First-principles data

HSE06 predicts that AsCaMg2N (space group P4/mmm) (at the lattice parameters of CaMg2NSb) has an avg. NN distance rNN of 2.417 Å and a mean distance between the arsenic site and the 12 closest atoms of 3.205 Å.
r2SCAN gives AgAlCuTe3 (space group P1) (at the lattice parameters of AgMnAlTe3) an avg. NN distance rNN of 2.666 Å and a mean distance between the copper site and the 4 closest atoms of 2.632 Å.